First-principles data

| Formula | System | Method | Remark | Binding energy E_b of the fluorine 1s level with respect to the vacuum level of the surface without adsorbates (calibrated to one measured line) [eV] |
|---|---|---|---|---|
| clean monoclinic HfO2(-111) slab | F atom (in CF; bonded to C) of reacted CF2 (split into CF (on Hf and O) and F (on Hf)), adsorption density 0.76 nm⁻² | r2SCAN ΔSCF on r2SCAN+rVV10 geometries | its lab check passed, but had no case like this; other products may be lower | 692.20 |